Calculated properties

formula, symmetry, case, theory, result
orthorhombic Cd₃F₂Br₂Cl₂, No. 69, -, PBE+D3, conduction-band effective mass 0.30 m₀
Sb4S3Se3, P2/m, "sheet, 1 layer", r2SCAN+D3(BJ), m_h* (harmonic average over directions) 0.455 m₀
AlInGaPSb2, P21, "neutral P vacancy, 24-atom cell, from the pure elements", DFT (PBEsol), ΔE_f 2.55 eV
NaAlI4, Pnma, "K substituting for Na, 1 in 4", HSE06@PBE, computed widest band gap in the vicinity of the Fermi level 4.477 eV; computed HOMO-LUMO gap 4.477 eV
orthorhombic PtNiGeSi, No. 31, "(100) surface, 7.0 Å film", DFT (PBEsol), average nearest-neighbor distance 2.329 Å; z_max − z_min of the slab's atomic positions 5.580 Å; shortest interatomic contact 2.224 Å
TiIrO4, Cmmm, "(010) surface, 9.7 Å film", DFT (PBEsol), density of states N(E) averaged over approximately E_F ± 0.2 eV 0.516 states/eV per atom
trigonal GeSi₂C₂Sn, No. 156, "neutral missing Si atom (V_Si) (4-fold site), 24-atom cell, from the pure elements", PET-OMAD-S (machine-learned potential), ΔE_f 1.51 eV
MgZnO2, P4/mmm, "(110) surface, 6.4 Å film", vdW-DF-C09, γ_surf 1.24 J/m2